Computed values

compound & symmetry & system & method & remark & result \\
\hline
VSn$_{2}$ & P6$_{4}$22 & in the NbSn$_{2}$ lattice & vdW-DF-cx & - & density of electronic states g(E) within roughly 0.2 eV on either side of the Fermi level 0.719 states/eV per atom; spin polarization around the Fermi energy 24.85 %; largest local spin magnetic moment μ$_{spin}$ 0.680 μB \\
PO$_{2}$ & P2$_{1}$/c & - & r2SCAN+rVV10 & - & electron band mass 0.92 mₑ \\
Ag$_{3}$Cu$_{2}$NiSb$_{2}$ & R3m & - & r²SCAN & - & density 9.265 g/cc; avg. NN distance r$_{NN}$ 2.693 Å; unit-cell parameter a 4.497 Å; cell length c 23.11 Å; Sb-site bond distance averaged over the first neighbor shell 2.941 Å \\
MoIrAu & P2$_{1}$/m & - & vdW-DF-C09 & - & density of electronic states g(E) within roughly 0.2 eV on either side of the Fermi level 0.649 states/eV per atom \\
C$_{3}$H$_{12}$AlN & R3m & +2.4% (11-20) biaxial strain & r2SCAN+D3(BJ) & - & computed minimum vertical band gap 5.956 eV \\
Ta$_{2}$NbMo$_{3}$ & R-3m & - & GGA-PBEsol & - & computed band gap 0.00 eV \\
C$_{10}$H$_{18}$Br$_{2}$N$_{4}$S$_{2}$Sn & P-1 & - & rVV10 & doubtful & hole eff. mass (directional harmonic avg.) 4.400 mₑ \\
ScAu$_{3}$O$_{6}$ & P-1 & - & DFT-LDA & - & hole eff. mass (directional harmonic avg.) 3.420 mₑ \\
CuCrO$_{2}$ & P6$_{3}$/mmc & -1.5% (0001) biaxial strain & HSE & - & total magnetic moment per atom 0.75 μB/atom \\
BiSb$_{2}$Te$_{4}$ & R-3m & - & rVV10 & - & cell volume per atom 34.6 Å³/atom \\
TiCo2Si6 & P-3m1 & -3% biaxial strain in the (11-20) plane, other dimensions held & BLYP & - & density of electronic states g(E) within roughly 0.2 eV on either side of the Fermi level 0.353 states/eV per atom \\
GaAlSb2 & Pmm2 & - & GGA-PBEsol & - & cell volume per atom 29.0 Å³/atom \\
Sr$_{2}$Au$_{3}$AlGe$_{4}$ & P-4m2 & under uniaxial strain of -0.8% in the [001] direction & MS-B86bl & - & density of electronic states g(E) within roughly 0.2 eV on either side of the Fermi level 0.290 states/eV per atom \\
Nb3Cr5 & Im-3m & - & GGA-PBEsol & - & computed band gap 0.00 eV \\
Ca$_{2}$CN$_{2}$H$_{2}$ & P-3m1 & - & GGA-PBEsol & - & static relative permittivity 8.3 \\
ZnNbVO$_{6}$ & Cm & - & MACE-MPA-0 (machine-learned potential) & - & cell volume per atom 12.4 Å³/atom \\
Ca$_{3}$MgO$_{12}$ & C2 & - & DFT-LDA & doubtful: it includes the strain energy of another functional's geometry & formation energy per atom -1.70 eV atom⁻¹ \\
Pb5SnSe6 & P-3m1 & - & GFN1-xTB (tight binding) & - & cell volume per atom 25.3 Å³/atom \\
NaTlMnH6 & F-43m & - & WC & not the ground state & largest local spin magnetic moment μ$_{spin}$ 2.812 μB \\
MnAuZn$_{6}$ & P4/mmm & AFM, alternating (110) planes & r²SCAN & - & total magnetic moment per atom 0.00 μB/atom \\
Zn3CuO & Pm-3m & - & HSE & doubtful: it includes the strain energy of another functional's geometry & formation energy per atom -0.08 eV atom⁻¹ \\
CoAu2CuGe2 & C2/m & on the lattice of CoAu2CuSn2 & SOGGA & - & computed band gap 0.00 eV \\
Zr$_{5}$Se$_{4}$ & I4/m & - & PET-MAD-S 1.6 (machine-learned potential) & - & cell volume per atom 22.4 Å³/atom \\
AgFeSnSe4 & Imma & - & r²SCAN & - & total magnetic moment per atom 0.14 μB/atom \\